Simulation summary

the cleavage of the Si–N bond of the silicon nitride cluster model Si(NH₂)₃-NHSiH₃ by H₃PO₄ in aqueous solution (plus 3 explicit H2O, etchant conc. 1 M, proceeding associatively) was studied in ωB97M-V/C-PCM//B3LYP-D4 (remark: this method missed its lab check; probably overstates the barrier, as another protonated group would leave first; ωB97M-V's Si-N barriers are far below those from measured etch rates), where its ΔG‡ at 25 °C (maximum rise in G from the reactants or any prior minimum) equals 76.0 kJ mol⁻¹ and its log10 of the pseudo-first-order Eyring rate constant per bond in s⁻¹ at 25 °C and 1 mol/L etchant equals -0.5.

Within r2SCAN-D4/SMD//B3LYP-D4, the aqueous cleavage of the Si-H bond of Si(SiH3)3-H (a cluster model of silicon) by water (helped by F⁻) (3 further explicit waters, etchant at 1 mol/L, associative path) (remark: this method missed its lab check) is found to have a ΔG‡ at 25 °C (maximum rise in G from the reactants or any prior minimum) of 132.9 kJ mol⁻¹ and a log10 of the pseudo-first-order Eyring rate constant per bond in s⁻¹ at 25 °C and 1 mol/L etchant of -10.5.

the wet-etch step in which aqueous HF₂⁻ breaks the Si-H bond of the silicon model cluster SiH(SiH₃)₂-H (plus 4 explicit H2O, etchant conc. 1 M, proceeding associatively) was studied in ωB97M-V/SMD//B3LYP-D4 (remark: this method missed its lab check), where its ΔG‡ at 25 °C (maximum rise in G from the reactants or any prior minimum) equals 79.1 kJ mol⁻¹, its log10 of the pseudo-first-order Eyring rate constant per bond in s⁻¹ at 25 °C and 1 mol/L etchant equals -1.1 and its decimal logarithm of the second-order Eyring rate coefficient per bond in dm³ mol⁻¹ s⁻¹ at 25 °C and infinite dilution equals -1.1.

the aqueous cleavage of the Si-O bond of Si(OSiH3)2(CH3)-OSiH3 (a cluster model of a low-k organosilicate) by acid hydrolysis with H3O⁺ (3 further explicit waters, etchant at 1 mol/L, associative path) was studied in ωB97M-V/SMD//B3LYP-D4 (remark: this method missed its lab check; probably too high, as the hydronium must stay beside the bond), where its ΔG‡ at 25 °C (maximum rise in G from the reactants or any prior minimum) equals 96.2 kJ mol⁻¹, its log10 of the pseudo-first-order Eyring rate constant per bond in s⁻¹ at 25 °C and 1 mol/L etchant equals -4.1 and its decimal logarithm of the second-order Eyring rate coefficient per bond in dm³ mol⁻¹ s⁻¹ at 25 °C and infinite dilution equals -4.1.

Si–N bond cleavage in Si(NH₂)₃-NHCH₃ (a cluster model of SiCN) by F⁻ in aqueous solution (plus 3 explicit H2O, etchant conc. 1 M, proceeding associatively) was studied in LC-ωPBE-D3(BJ)/SMD//B3LYP-D4 (remark: this method missed its lab check; ωB97M-V's Si-N barriers are far below those from measured etch rates), where its ΔG‡ at 25 °C (maximum rise in G from the reactants or any prior minimum) equals 80.3 kJ mol⁻¹ and its log10 of the pseudo-first-order Eyring rate constant per bond in s⁻¹ at 25 °C and 1 mol/L etchant equals -1.3.

Within DLPNO-CCSD(T)/CBS//B3LYP-D4 plus ωB97M-V/SMD solvation, the cleavage of the Si–O bond by HCl in water for the Si(OH)₂F-OSiH₃ cluster model of SiO₂ (3 further explicit waters, etchant at 1 mol/L, its parts already together, a second alternative to the lowest path found, associative path) (remark: this method missed its lab check) is found to have a ΔG‡ at 25 °C (maximum rise in G from the reactants or any prior minimum) of 95.9 kJ mol⁻¹.

Within LC-ωPBE-D3(BJ)/SMD//B3LYP-D4, aqueous-phase Si–H bond breaking induced by HF₂⁻ in the Si(GeH₃)₂(SiH₃)–H cluster representing SiGe (plus 3 explicit H2O, etchant conc. 1 M, proceeding associatively) (remark: this method missed its lab check) is found to have a ΔG‡ at 25 °C (maximum rise in G from the reactants or any prior minimum) of 94.3 kJ mol⁻¹ and a log10 of the pseudo-first-order Eyring rate constant per bond in s⁻¹ at 25 °C and 1 mol/L etchant of -3.7.

Within ωB97M-V/SMD//B3LYP-D4, the aqueous cleavage of the W-O bond of WO2(OH)-OWO2OH (a cluster model of WO3) by OH⁻ (3 further explicit waters, etchant at 1 mol/L, hydrolysis) (remark: this method missed its lab check; the metal has fewer neighbors than in many solids, so may react far more easily than its film; the metal may hold too few waters; ωB97M-V's barriers on metals are below measured ones; forms with a further bridge, which can be much lower, were left out) is found to have a ΔG‡ at 25 °C (maximum rise in G from the reactants or any prior minimum) of 50.7 kJ mol⁻¹ and a log10 of the pseudo-first-order Eyring rate constant per bond in s⁻¹ at 25 °C and 1 mol/L etchant of 3.9.

the aqueous oxidation of the Ge-Si bond of GeH2(OH)-SiH3 (a cluster model of SiGe) by peracetic acid (3 further explicit waters, etchant at 1 mol/L, multistep oxidation) was studied in ωB97M-V/SMD//B3LYP-D4 (remark: this method missed its lab check; ωB97M-V's barriers for Ge and SiGe are far above those from measured etch rates), where its ΔG‡ at 25 °C (maximum rise in G from the reactants or any prior minimum) equals 79.5 kJ mol⁻¹, its log10 of the pseudo-first-order Eyring rate constant per bond in s⁻¹ at 25 °C and 1 mol/L etchant equals -1.1 and its decimal logarithm of the second-order Eyring rate coefficient per bond in dm³ mol⁻¹ s⁻¹ at 25 °C and infinite dilution equals -1.1.

the cleavage of the Ga–As bond by H₃PO₄ in water for the GaCl₂(H₂O)-AsH₂ cluster model of GaAs (extra explicit waters: 3, etchant: 1 M, path: new group binds to the metal first) was studied in ωB97M-V/C-PCM//B3LYP-D4 (remark: this method missed its lab check; the metal has fewer neighbors than in many solids, so may react far more easily than its film; the metal may hold too few waters; ωB97M-V's barriers on metals are below measured ones), where its ΔG‡ at 25 °C (maximum rise in G from the reactants or any prior minimum) equals 76.9 kJ mol⁻¹ and its log10 of the pseudo-first-order Eyring rate constant per bond in s⁻¹ at 25 °C and 1 mol/L etchant equals -0.7.

Si–Si bond cleavage by HF in water at the (100)-like SiH₂-Si edge site of the H-terminated Si10 cage cluster (1 M etchant, +3 explicit H2O, direct reaction, no adduct formed) was studied in PBE0-D3(BJ)/SMD//B3LYP-D4 (remark: this method missed its lab check), where its ΔG‡ at 25 °C (maximum rise in G from the reactants or any prior minimum) equals 114.3 kJ mol⁻¹ and its log10 of the pseudo-first-order Eyring rate constant per bond in s⁻¹ at 25 °C and 1 mol/L etchant equals -7.2.

Within ωB97M-V/C-PCM//B3LYP-D4, aqueous Ge–Ge hydrolysis of the germanium model cluster GeH(GeH₃)₂–GeH₃ (neat H₂O, direct path not via an adduct, 3 added explicit H₂O) (remark: this method missed its lab check; rough, as its top isn't a saddle; ωB97M-V's barriers for Ge and SiGe are far above those from measured etch rates) is found to have a ΔG‡ at 25 °C (maximum rise in G from the reactants or any prior minimum) of 208.5 kJ mol⁻¹ and a log10 k (Eyring, per bond, k in s⁻¹, 25 °C, pure water) of -23.7.